Computed values

With r2SCAN meta-GGA, we obtain for Ge3Si (P-1) a lattice constant a of 3.971 Å, a lattice constant b of 6.864 Å and a lattice constant c of 13.14 Å. Calculations on As on the Ge site (AsGe) in orthorhombic calcium magnesium germanide (CaMgGe) (Pnma, No. 62) (1 in 8) with r2SCAN meta-GGA yield a lattice constant a of 7.431 Å, a lattice constant b of 4.424 Å, a lattice constant c of 8.430 Å, a mean distance from the doped site to its 9 nearest neighbours of 3.030 Å and a change in volume per atom of -0.092 %. Calculations on S on the N site (SN) (next to 1 In, 2 Sc and 3 Y) in monoclinic yttrium scandium indium nitride (Y$_3$Sc$_3$In$_2$N$_8$) (P2/m, No. 10) (1 in 16) with r2SCAN meta-GGA yield a lattice constant a of 5.797 Å, a lattice constant b of 3.358 Å, a lattice constant c of 11.08 Å, a mean distance from the doped site to its 6 nearest neighbours of 2.556 Å and a change in volume per atom of 2.978 %. With r2SCAN meta-GGA, we obtain for Sb substituting for Co in Co2FeSi (Fm-3m) (1 in 16) a lattice constant a of 5.679 Å, a mean distance from the doped site to its 8 nearest neighbours of 2.611 Å and a change in volume per atom of 4.294 %.